{"compound": "ordered InTe0.5S0.5", "space_group": "Ama2", "method": "DFT (LDA)", "longest In–X distance (X = first-shell neighbor) [angstrom]": 4.181}
{"compound": "Au4In7Bi", "space_group": "Amm2", "system": "+2.4% biaxial strain in the (100) plane", "method": "DFT-PBE", "longest In–X distance (X = first-shell neighbor) [angstrom]": 3.508, "perpendicular strain ε⊥ along the (100) normal [%]": -2.575}
{"compound": "ordered In0.875Al0.125N", "space_group": "Pm", "system": "-0.5% biaxial strain in the (001) plane", "method": "DFT-r2SCAN", "longest In–X distance (X = first-shell neighbor) [angstrom]": 2.247, "perpendicular strain ε⊥ along the (001) normal [%]": 0.378}
{"compound": "YSc2In2N5", "space_group": "Imm2", "system": "+1% uniaxial strain along [100]", "method": "DFT-PBE", "longest In–X distance (X = first-shell neighbor) [angstrom]": 2.466, "average strain perpendicular to the loading direction [%]": -0.221}
{"compound": "MnInAl", "space_group": "Fmmm", "system": "-2.4% biaxial strain in the (010) plane", "method": "DFT-PBEsol", "longest In–X distance (X = first-shell neighbor) [angstrom]": 3.198, "perpendicular strain ε⊥ along the (010) normal [%]": 0.742}
{"compound": "InAlPAs", "space_group": "Pmm2", "system": "at 1.5 GPa", "method": "DFT-PBE", "longest In–X distance (X = first-shell neighbor) [angstrom]": 2.616, "volumetric change [%]": -2.215}
{"compound": "ordered In0.5Ga0.5P", "space_group": "Cm", "system": "-0.5% biaxial strain in the (001) plane", "method": "DFT-PBEsol", "longest In–X distance (X = first-shell neighbor) [angstrom]": 2.563, "perpendicular strain ε⊥ along the (001) normal [%]": 0.412}
{"compound": "ordered Sc0.8In0.2N", "space_group": "Immm", "system": "-0.8% biaxial strain in the (010) plane", "method": "DFT-PBE", "longest In–X distance (X = first-shell neighbor) [angstrom]": 2.325, "perpendicular strain ε⊥ along the (010) normal [%]": 0.563}
{"compound": "Sc2In3AlN6", "space_group": "Amm2", "system": "-1.5% uniaxial strain along [010]", "method": "DFT-PBEsol", "longest In–X distance (X = first-shell neighbor) [angstrom]": 2.479, "average strain perpendicular to the loading direction [%]": 0.462}
{"compound": "ordered In0.5Al0.5Sb", "space_group": "Cm", "system": "-1% biaxial strain in the (100) plane", "method": "DFT-PBE", "longest In–X distance (X = first-shell neighbor) [angstrom]": 3.715, "perpendicular strain ε⊥ along the (100) normal [%]": 1.012}
{"compound": "monoclinic InSe", "space_group": "C2/m", "system": "+3.6% biaxial strain in the (001) plane", "method": "PBE+D3(BJ)", "longest In–X distance (X = first-shell neighbor) [angstrom]": 2.868, "perpendicular strain ε⊥ along the (001) normal [%]": -6.631}
{"compound": "Ca2In2O5", "space_group": "Ima2", "method": "DFT-PBE", "longest In–X distance (X = first-shell neighbor) [angstrom]": 2.279}
{"compound": "InAlSe3", "space_group": "C2/m", "system": "+3% uniaxial strain along [100]", "method": "DFT-PBEsol", "longest In–X distance (X = first-shell neighbor) [angstrom]": 2.709, "average strain perpendicular to the loading direction [%]": -1.034}
{"compound": "Ag5In4Sn", "space_group": "Cm", "system": "+2% biaxial strain in the (010) plane", "method": "DFT-r2SCAN", "longest In–X distance (X = first-shell neighbor) [angstrom]": 3.891, "perpendicular strain ε⊥ along the (010) normal [%]": -1.686}
{"compound": "InGaAl4N6", "space_group": "Cm", "system": "-0.8% biaxial strain in the (100) plane", "method": "DFT-PBEsol", "longest In–X distance (X = first-shell neighbor) [angstrom]": 2.118, "perpendicular strain ε⊥ along the (100) normal [%]": 0.634}
{"compound": "ordered In0.5Ga0.5As0.5Sb0.5", "space_group": "Pmm2", "system": "-0.75% biaxial strain in the (010) plane", "method": "DFT-r2SCAN", "longest In–X distance (X = first-shell neighbor) [angstrom]": 2.775, "perpendicular strain ε⊥ along the (010) normal [%]": 0.455}
{"compound": "LiInSe2", "space_group": "Pna21", "system": "-2% biaxial strain in the (010) plane", "method": "DFT-PBEsol", "longest In–X distance (X = first-shell neighbor) [angstrom]": 2.587, "perpendicular strain ε⊥ along the (010) normal [%]": 2.270}
{"compound": "ordered InP0.875As0.125", "space_group": "Fmm2", "system": "-1% biaxial strain in the (001) plane", "method": "DFT-PBEsol", "longest In–X distance (X = first-shell neighbor) [angstrom]": 2.612, "perpendicular strain ε⊥ along the (001) normal [%]": 1.103}
{"compound": "NiIn4", "space_group": "Ccce", "system": "+1% biaxial strain in the (001) plane", "method": "DFT-PBE", "longest In–X distance (X = first-shell neighbor) [angstrom]": 3.173}
{"compound": "ordered In0.75Ga0.25P0.5As0.5", "space_group": "Cm", "system": "+0.5% uniaxial strain along [010]", "method": "DFT-r2SCAN", "longest In–X distance (X = first-shell neighbor) [angstrom]": 2.644, "average strain perpendicular to the loading direction [%]": -0.131}
{"compound": "In2GaN3", "space_group": "Cm", "system": "-0.5% biaxial strain in the (010) plane", "method": "DFT-PBEsol", "longest In–X distance (X = first-shell neighbor) [angstrom]": 2.185, "perpendicular strain ε⊥ along the (010) normal [%]": 0.419}
{"compound": "ordered InP0.75As0.25", "space_group": "Amm2", "method": "DFT-PBE", "longest In–X distance (X = first-shell neighbor) [angstrom]": 2.650}
{"compound": "In2AlN3", "space_group": "Cmc2_1", "system": "at 5 GPa", "method": "DFT-PBE", "longest In–X distance (X = first-shell neighbor) [angstrom]": 2.188, "volumetric change [%]": -3.194}
{"compound": "AgIn", "space_group": "Pm", "system": "+1.6% biaxial strain in the (001) plane", "method": "DFT-r2SCAN", "longest In–X distance (X = first-shell neighbor) [angstrom]": 3.965, "perpendicular strain ε⊥ along the (001) normal [%]": -2.212}
{"compound": "ScInN2", "space_group": "Cm", "system": "-2.25% uniaxial strain along [010]", "method": "DFT-PBE", "longest In–X distance (X = first-shell neighbor) [angstrom]": 2.383, "average strain perpendicular to the loading direction [%]": 0.537}
{"compound": "InGa3Sb4", "space_group": "Amm2", "system": "at 1 GPa", "method": "DFT-r2SCAN", "longest In–X distance (X = first-shell neighbor) [angstrom]": 2.773, "volumetric change [%]": -1.981}